DFT results

Calculations on atomic S on the stepped Mo(321) surface (1.8 S atoms/nm², most stable site) with BEEF-vdW on rescaled rev-vdW-DF2 geometries (remark: the same calculation in rev-vdW-DF2 missed its lab check on pure metals) yield a reaction energy for H2S(g) → S(ads) + H2(g) (negative if exothermic) of -2.74 eV.
With r²SCAN+rVV10, we obtain for one CH4 molecule on free-standing monolayer h-BN with a triangular 16-atom hole (ten B and six N) whose 12 rim atoms are replaced by O (the defect, once relaxed, is different on its two sides, one of which is termed upper) (remark: r2SCAN+rVV10 missed its lab check on the few such cases measured) a physisorption energy on the upper side, negative if bound of -0.118 eV.
With RPBE//r²SCAN+rVV10, we obtain for the reaction InCH3(g) → InCH3* (adsorption of a growth species) on clean InN(10-10) surface (in-plane supercell area 1.61 nm²) (remark: not checked against measurements) an energy change on adsorption ΔE of -1.74 eV.
Calculations on one He atom on free-standing monolayer h-BN with a 16-atom hole (four rings, fused as in pyrene) whose 10 rim atoms each carry one H (the relaxed defect's two sides differ, and one is called the upper) with HSE06-D3(BJ) on r²SCAN+rVV10 geometries (remark: r2SCAN+rVV10 missed its lab check on the few such cases measured) yield a physisorption energy on the upper side, negative if bound of -0.027 eV.